{"compound": "CuK₂As (110)", "space_group": "Cmcm, No. 63", "method": "r²SCAN+rVV10", "surface energy per unit area [J/m²]": 0.48}
{"compound": "Mn₂YB₆", "space_group": "Immm, No. 71", "method": "r²SCAN with spin-orbit coupling in second variation", "orbital magnetic moment of the most magnetic atom (r2SCAN) [μ_B]": -0.005}
{"compound": "AlScTe₃ (010)", "space_group": "Ama2, No. 40", "method": "r²SCAN+rVV10", "E_vac − E_VBM [eV]": 5.43}
{"compound": "Sr3Y4O9", "space_group": "R3", "method": "HSE06 hybrid DFT", "computed smallest valence-to-conduction band separation at the same k-point [eV]": 5.01}